According to r2SCAN, an O atom (bonded to 1 In, 1 Ga and 2 Zn; to 1 In, 1 Ga and 1 Zn without the defect; 3.66 Å from the defect) at interstitial H (charge -1; as a hydroxyl; nearest metals Zn at 2.5 Å, Zn at 2.5 Å, Zn at 3.2 Å, Ga at 3.6 Å and In at 3.6 Å) in low-density a-InGaZnO4 (ρ = 4.75 g/cm³) (remark: such values missed their lab check; a learned potential made the glass; metals trap two of the electrons, and in HSE06 such forms are almost never as stable as charge +1; the sign means little, as η is near 1) has a ¹⁷O QCC (C_Q) of -3.94 MHz and an asymmetry parameter η of the electric field gradient tensor of 0.94.

At the r²SCAN+rVV10//rev-vdW-DF2 level, the reaction AlH3Br* → AlH3* + Br* on W(110) (remark: this method puts whole depositions too far uphill) shows a ΔEr (each adsorbed species calculated separately) of -0.26 eV.

According to r²SCAN ΔSCF on r²SCAN+rVV10 geometries, a C atom (bonded to H and 2 O) of intact adsorbed HCOOH on dried a-SiO2 with strained, exposed Si atoms and 1.4 free OH groups per nm² (areal coverage of 0.69 per square nanometer) (remark: its lab check passed, but had no case like this; one small patch, and a learned potential made the glass; the surface is metastable, as it has a lower form; at best metastable, as a reacted form is lower; less sure, as electrons probably drifted into a level that the hole pulls down) has a C 1s BE (vs. E_vac of the adsorbate-free surface, one-point calibration to experiment) of 296.57 eV.

At the rev-vdW-DF2//r²SCAN+rVV10 level, the reaction [C2H5O]* + HfCl4 → Cl* + [C2H5O]HfCl3 at a full inhibitor layer of ethanol (bound by EtOH → C2H5O* + ½ H2; 5.7 per nm²) on bare Ru(0001) (1.57 nm² cell) (remark: not checked against measurements; a lower path may exist; from a constrained structure, not a true saddle; the top may be a constrained point on the way into the layer) shows a transition-state energy relative to the separated reactants of -0.04 eV.

At the transition-state theory on r²SCAN+rVV10 level, a lone Ru adatom on the Pb-alloyed Mo(110) surface, with Pb in 25% of top-layer sites (remark: not checked against measurements; the adatom is metastable, as it's lower once it enters or rearranges the surface; the added element's arrangement is assumed; the prefactor is assumed, and may be tenfold off) shows an adatom-surface atom exchange rate per path at 25 °C of 630 s⁻¹, an adatom-surface atom exchange rate per path at 100 °C of 46000 s⁻¹, an adatom-surface atom exchange rate per path at 250 °C of 6.2e+06 s⁻¹ and an adatom-surface atom exchange rate per path at 400 °C of 9.3e+07 s⁻¹.

At the r²SCAN+rVV10 level, an unsupported 6-cation-layer (001) slab cleaved from ferroelectric o-HfO2 (Pca21) (polar c axis, in-plane lattice parameters relaxed, as-cut surface areas, clean surfaces, faces labeled by the as-cut polarization) (remark: not checked against measurements; the film left that phase as it relaxed, and what it became depends on the search) shows an average M–O_2c bond length on the negative polar face of 1.99 Å, an average partial charge (Bader) of O with cation coordination number 2 at the negative polar surface of -1.25 e, an average M–O_3c bond length on the negative polar face of 2.06 Å, an average partial charge (Bader) of O with cation coordination number 3 at the negative polar surface of -1.30 e, an average M–O_4c bond length on the negative polar face of 2.21 Å and an average partial charge (Bader) of O with cation coordination number 4 at the negative polar surface of -1.37 e.

At the r²SCAN+rVV10 level, originally adsorbate-free Si(100) with buckled dimer rows in p(2×2) order, with 6.8 Br nm⁻² added by adsorption (periodic surface cell, 1.18 nm² in area) shows a broken backbonds per supercell of 0.0.